DFT results

Task: estimate the DFT-r2SCAN result for diffusion of the Al self-interstitial along the metastable form of the coincidence interface of Al-terminated θ-CuAl2(001) with Ta-terminated WC-type TaN(0001) (3:15 surface unit cells, twist angle 15°, in-plane strain in TaN of 0.1% and -3.7%) (remark: this method missed its lab check; an idealized interface; the defect's lowest form includes an antisite, and might come apart; the clean interface may be only metastable).
Answer: E_segr vs the same defect in bulk CuAl2 (<0 = bound) -1.78 eV

Task: estimate the RPBE result for diffusion of the Cu vacancy along the (112)[1-10] symmetric tilt grain boundary in θ-CuAl2 (remark: not checked against measurements).
Answer: E_segr vs the same defect in bulk CuAl2 (<0 = bound) -0.69 eV